Q: What does HSE06 (relaxed in HSE06) give for one added water molecule (whole or as two hydroxyls) in amorphous Ga-Zn oxide (Ga:Zn = 1:2) (at a site beside a void where it rests at charge 0 as two hydroxyls, with O bonded to Ga at 1.98 Å, Zn at 2.06 Å, Zn at 2.11 Å, and O bonded to Zn at 2.03 Å, Zn at 2.08 Å, Zn at 2.09 Å) (remark: a learned potential made the glass; not checked against measurements, and a related check on crystals missed; one site in one model)?
A: The E_2OH − E_molecule is -0.51 eV.

Q: What does DD-PBE0 give for one added water molecule (whole or as two hydroxyls) in amorphous In-Ga-Zn oxide (In:Ga:Zn = 1:4:1) (mean over sites beside voids) (remark: a learned potential made the glass; not checked against measurements, and a related check on crystals missed)?
A: The E_2OH − E_molecule is -0.31 eV.

Q: What does r2SCAN give for one added water molecule, intact or split into two hydroxyls, in amorphous In-Ga oxide (In:Ga = 3:1) (at a site beside a void where it rests at charge 0 as two hydroxyls, with O bonded to In at 2.06 Å, In at 2.16 Å, and O bonded to In at 2.17 Å, In at 2.21 Å) (remark: a learned potential made the glass; not checked against measurements, and a related check on crystals missed; one site in one model; includes a lasting rearrangement of the glass)?
A: The E_2OH − E_molecule is -0.58 eV.

Q: What does DD-PBE0 give for one added water molecule, intact or split into two hydroxyls, in amorphous In-Ga oxide (In:Ga = 2:1) (at a site beside a void where it rests at charge 0 as two hydroxyls, with O bonded to Ga at 2.05 Å, In at 2.15 Å, In at 2.35 Å, and O bonded to Ga at 2.10 Å, In at 2.13 Å, In at 2.23 Å) (remark: a learned potential made the glass; not checked against measurements, and a related check on crystals missed; one site in one model)?
A: The E_2OH − E_molecule is -0.96 eV.